When an O atom (neighbours Ga at 1.85 Å (which has 4 O), Zn at 1.90 Å (4 O), In at 2.26 Å (6 O), In at 2.32 Å (6 O)) in amorphous form of InGaZnO₄ (defect-free, melt-quenched sample 8, broadened by 1 eV, energy scale aligned to the experimental peak of ZnO) is calculated with LAK with a full core hole on r²SCAN geometries (remark: not checked against measurements; a learned potential made the glass), the oxygen K-edge photoabsorption cross section at peak 1 of 3 is 0.99 Mb, the cross section at the 2nd of 3 maxima in the O K-edge NEXAFS is 1.02 Mb and the O K-edge absorption cross section at the 3rd of 3 peaks is 0.36 Mb.